Computed values

Compound  Case  Method  Remark  Result
gaseous HfF4(NH3)  name: amminetetrafluorohafnium  binary-encounter-Bethe (BEB) theory on Hartree-Fock orbitals with an ωB97M-V threshold  not checked against measurements; Hartree-Fock's electronic state may differ from DFT's  peak total electron-impact ionization cross section 9.52 Å²; electron energy at the peak of the ionization cross section 114 eV
diamond cubic silicon  point defect Er_Si, net charge +1, off-centre Er in the optimised geometry  r2SCAN + T-matrix  not checked against measurements; rough, as its electronic state depends on the k-points; sensitive to a small gap between the defect's levels  resonant phonon-scattering frequency 1.3 THz